At the optB88-vdW//rev-vdW-DF2 level, the dissociation of Ta(NH<sub>2</sub>)Br<sub>5</sub>* into Ta(NH)Br<sub>5</sub>* and H* on N-terminated ε-TaN(10-11) (remark: this method puts whole depositions too far uphill) shows a reaction energy with each species adsorbed separately of -1.60 eV.

According to HSE06 hybrid DFT, a S<sub>O</sub> center in baddeleyite-type HfO<sub>2</sub> (charge +1, spin 1/2, on the O site with 3 Hf at a mean 2.08 Å, about C1 symmetry, nucleus: O with 4 Hf at 2.16 to 2.28 Å, 2.82 Å from the atom with the most spin) (remark: this charge is never the stable one) has a ¹⁷O A-tensor eigenvalue of smallest magnitude of -10.5 MHz, a principal component of A(¹⁷O) with the second-largest magnitude of -10.5 MHz, a ¹⁷O HFC principal value A<sub>ii</sub> (greatest in magnitude) of -34.0 MHz and a core-polarization contribution to the ¹⁷O isotropic hyperfine coupling constant of 6.37 MHz.

At the ωB97M-V//ωB97X-D3(BJ) level, cleavage of free SnF<sub>2</sub>Br⁺ into SnFBr and F with the charge retained on the F fragment (remark: not checked against measurements) shows a ΔE<sub>diss</sub>(0 K) of 10.96 eV.

At the rev-vdW-DF2//r2SCAN+rVV10 level, the etch reaction TiO2(s) + 4 Hacac(g) → Ti(acac)4(g) + 2 H2O(g) of TiO<sub>2</sub>(s) [I41/amd] (remark: only r2SCAN+rVV10 has a lab check's verdict) shows an energy of the overall reaction per atom removed of 0.80 eV.

At the PBE0-D3(BJ) level, the gas-phase reaction Zr(NHEt)(NMe2)3 → ZrH(NMe2)3 + HN=CHMe (remark: not checked against measurements; the saddle lies below the separated products) shows a ΔH‡_298K for a single step of 163.9 kJ/mol and a single-step entropy of the transition state relative to the reactants at 298 K and 1 bar of -22 J/(mol K).

At the harmonic transition-state theory on optB88-vdW//rev-vdW-DF2 level, surface decomposition of SiHCl<sub>3</sub>* to SiHCl<sub>2</sub>* + Cl* on the Si termination of TaSi<sub>2</sub>(10-12) (remark: the same calculation in rev-vdW-DF2 missed its lab check on barriers; a lower path, on which other bonds change too, may exist) shows a log10 k<sub>fwd</sub> (s⁻¹) at 200 °C of 6.5, a log10 k<sub>fwd</sub> (s⁻¹) at 300 °C of 7.4, a log10 k<sub>fwd</sub> (s⁻¹) at 400 °C of 8.1, a log10(k<sub>rev</sub>/s⁻¹) at 300 °C, per site at unit coverages of 0.9 and a log10 of the reactive sticking coefficient at 300 °C of -4.4.

At the BEEF-vdW on rev-vdW-DF2 geometries level, an ordered monolayer of the sulfonic acid C6H6O3S (R-SO3H → RSO3* + H*, R = phenyl, H* on a surface anion) on pristine (111) face of Cu<sub>2</sub>O (remark: this kind of calculation missed its lab check; a non-stoichiometric surface may be more stable; at one density or more, not every molecule is bonded to the surface; at one density or more, protons moved, so the layer isn't quite the equation's product; at one density or more, includes a rearrangement of the surface) shows a coverage Γ with the lowest energy per adsorbed molecule (3.23 or 4.84) of 3.23 molecules/nm².

At the transition-state theory on rev-vdW-DF2//r2SCAN+rVV10 level, the reaction [C6H17N2Si]* + Ta(NMe2)5 → NMe2* + [C6H17N2Si]Ta(NMe2)4* (Ta(NMe2)5 = pentakis(dimethylamido)tantalum) at a full inhibitor layer of bis(dimethylamino)dimethylsilane (bound by SiMe2(NMe2)2 → SiC6H17N2* + ½ H2; 1.9 per nm²) on pristine Ru(0001) (10 Pa gas pressure, 1.57 nm² cell) (remark: not checked against measurements; from a constrained structure, not a true saddle; the final products' energy is unknown; with estimated vibrations) shows a log10 of the net turnover frequency in s⁻¹ at 150 °C, neglecting competing reactions of -40.8, a log10 of the net turnover frequency in s⁻¹ at 250 °C, neglecting competing reactions of -34.3 and a log10 of the net turnover frequency in s⁻¹ at 350 °C, neglecting competing reactions of -29.9.

According to r2SCAN + Boltzmann transport with a constant mean free path, orthorhombic La<sub>2</sub>Te<sub>5</sub> [Cmcm, No. 63] (r2SCAN-relaxed structure, a < c < b) (remark: this method missed its lab check; without dispersion, so weakly bound layers or chains may lie too far apart; the mean Hall coefficient's sign depends on the scattering that is assumed; may not be converged; so anisotropic that a polycrystal's value can lie far from the mean; numerically unsure, as it hardly conducts in one direction) has a weak-field ordinary Hall coefficient at 295 K with the magnetic field along the a axis of 27.4 ×10⁻¹⁰ m³/C, a 295 K ordinary Hall coeff. (low field, B along b, − for electrons, + for holes) of 0.036 ×10⁻¹⁰ m³/C, an ordinary part of the weak-field Hall coefficient at 295 K for H//c (R<sub>H</sub> < 0 if electron-like) of 17.1 ×10⁻¹⁰ m³/C and an ordinary ⟨R<sub>H</sub>⟩ (295 K, B → 0, orientation average) of 14.8 ×10⁻¹⁰ m³/C.

At the r2SCAN+rVV10 level, rutile TiO2 with 1 Sn for Ti in 8 formula units ((110) film at 0% biaxial strain, space group C2/m) (remark: not checked against measurements) shows a deformation energy vs. the unstressed lattice of 0.0 meV per formula unit and a mean in-plane stress σ<sub>∥</sub> (tension positive) of 0.0 GPa.

According to rev-vdW-DF2, hydrogen loss from adsorbed CH<sub>2</sub>NCH<sub>2</sub> (CH<sub>2</sub>NCH<sub>2</sub>* → CH<sub>2</sub>NCH* + H*) on the Mo/Si-terminated (110) slab of tetragonal MoSi<sub>2</sub> has a C-H bond length in the transition state (breaking bond) of 1.73 Å, a ν‡ (magnitude of the imaginary frequency, fixed slab) of 846 cm-1, a q<sub>ads</sub>(TS), net Bader charge of -1.82 e and a ZPVE correction to the forward barrier height of -0.14 eV.

At the r2SCAN meta-GGA level, Si substituting for Co at the coincidence interface of B20 CoSi(001) with Ta-terminated WC-type TaN(0001) (antisite on an Co site, 1.0 Å from the interface, 1.54 nm²/antisite, 8:21 matched surface cells, rotated 0°, TaN strained by -0.5%/-1.5%) (remark: not checked against measurements; an idealized interface, with no sites tried inside the TaN; the host has moments that may be an artifact; the interface was relaxed in a higher electronic state) shows an E<sub>seg</sub> vs. substitutional solute in bulk CoSi (E<sub>seg</sub> < 0: segregation favored) of -1.85 eV.